{"formula": "Ca2CoZnO6", "sg": "No. 12", "xc": "PBEsol", "mean atomic volume [Å3/atom]": 10.7}
{"formula": "CuZnGa2", "sg": "Cmcm", "case": "-1% biaxial strain in the (010) plane", "xc": "HSE12+SOC", "mean atomic volume [Å3/atom]": 15.5}
{"formula": "MgGa2HfO6", "sg": "No. 146", "xc": "PBEsol", "mean atomic volume [Å3/atom]": 10.5}
{"formula": "SNF", "sg": "No. 114", "xc": "PET-OMat-S+D3(BJ) (machine-learned potential)", "mean atomic volume [Å3/atom]": 14.7}
{"formula": "Si2C3", "sg": "No. 12", "xc": "GFN1-xTB (tight binding)", "mean atomic volume [Å3/atom]": 10.4}
{"formula": "Ga3AlBSb5", "sg": "No. 160", "case": "(0001) biaxial strain, ε = +1%", "xc": "PET-OMat-S (machine-learned potential)", "mean atomic volume [Å3/atom]": 28.1}
{"formula": "tetragonal CHN", "xc": "HSE06+D3", "mean atomic volume [Å3/atom]": 13.9}
{"formula": "Y2Pt4PbGa", "sg": "No. 162", "xc": "SevenNet-l3i5 (machine-learned potential)", "mean atomic volume [Å3/atom]": 20.4}
{"formula": "Pt2CoPdNi4Si4", "sg": "Amm2", "case": "-0.5% biaxial strain in the (001) plane", "xc": "PET-OMat-S (machine-learned potential)", "mean atomic volume [Å3/atom]": 12.4}
{"formula": "Ir4Pt6Ni2CuAu3", "sg": "No. 1", "xc": "CHGNet 0.3.0 (machine-learned potential)", "mean atomic volume [Å3/atom]": 15.1}
{"formula": "Cu2HgSiS4", "sg": "No. 121", "case": "under 8 GPa", "xc": "PET-MAD-S 1.6+D3(BJ) (machine-learned potential)", "mean atomic volume [Å3/atom]": 17.4}
{"formula": "BaNi4O8", "sg": "No. 166", "xc": "SevenNet-l3i5 (machine-learned potential)", "mean atomic volume [Å3/atom]": 13.9}